First-principles data

- interstitial H near the interface of amorphous ZrO2 on amorphous Al2O3, 4.2 Å into the amorphous ZrO2 from interface 2, bonded to 1 O at charge +1, bonded to 2 Zr at charge -2: HISS (remark: one site in one model; shallow levels aren't counted) lowest-formation-energy charge state with the Fermi level at the valence band edge of amorphous ZrO2 1 e, stable charge q with the Fermi energy at the amorphous ZrO2 conduction-band edge -2 e